We ran hybrid DFT (HSE06) on Rh4As4Te3S (Cm) and found that its average volume per atom is 19.3 Å^3/atom.